{"formula": "CoWP", "sg": "Pnma, No. 62", "case": "(001) slab, 13.4 Å film", "xc": "r²SCAN", "density of states N(E) averaged over approximately E_F ± 0.2 eV [states/eV per atom]": 0.619}
{"formula": "Zr3SiO8", "sg": "Cmmm, No. 65", "case": "substitutional niobium on the zirconium site (site 2 of 2), 1 in 6", "xc": "optB88-vdW", "ΔE_sub [eV]": 2.62}
{"formula": "TaP2 (tantalum diphosphide)", "sg": "I4/mmm, No. 139", "case": "neutral tantalum on the phosphorus site, 27-atom cell, P-rich", "xc": "MACE-MPA-0 (machine-learned potential)", "defect formation energy [eV]": 2.14}
{"formula": "GeSiO4", "sg": "Cmmm, No. 65", "case": "(010) slab, 15.3 Å film", "xc": "PBE", "E_vac − E_CBM [eV]": 5.91}
{"formula": "WSSe", "sg": "R3m, No. 160", "case": "neutral sulfur on the selenium site, 36-atom cell, from the pure elements", "xc": "PET-OMat-S+D3(BJ) (machine-learned potential)", "defect formation energy [eV]": -0.61}
{"formula": "Hf2Se3Te", "sg": "P-3m1, No. 164", "case": "substitutional nitrogen on the selenium site (site 1 of 3), 5.56% N", "xc": "PBE+D3(BJ)", "a [Å]": 3.727, "lattice constant c [Å]": 24.66, "average bond length at the dopant site (3 nearest neighbors) [Å]": 2.046, "lattice volume change on a per-atom basis [%]": -2.057}
{"formula": "MgZn2Te3", "sg": "Imm2, No. 44", "case": "(100) slab, 8.7 Å film", "xc": "LDA", "E_vac − E_CBM [eV]": 3.66}
{"formula": "Pt4Bi7Sb", "sg": "R3, No. 146", "xc": "PBE", "density of states N(E) averaged over approximately E_F ± 0.4 eV [states/eV per atom]": 0.386, "ΔH_mix relative to PtBi2 (Pa-3) and PtSb2 (Pa-3) [meV per atom]": 4.983}
{"formula": "SrGaAl2As", "sg": "P3m1, No. 156", "case": "(11-20) slab, 4.2 Å film", "xc": "r²SCAN", "E_vac − E_CBM [eV]": 3.12}
{"formula": "Li3TlSe3", "sg": "Pm-3m, No. 221", "xc": "PET-MAD-S 1.6 (machine-learned potential)", "volume per atom [Å³/atom]": 24.5}
{"formula": "Sn3SiC4", "sg": "P-43m", "case": "neutral C vacancy, 32-atom cell", "xc": "LDA", "remark": "doubtful: the moment doesn't fit the electron count, so bands are partly filled on this k-mesh", "total magnetization of the cell [μ_B]": 0.518, "largest local spin magnetic moment μ_spin [μ_B]": 0.027}
{"formula": "MgZnO2", "sg": "P4/mmm, No. 123", "xc": "r²SCAN", "volume per atom [Å³/atom]": 9.5}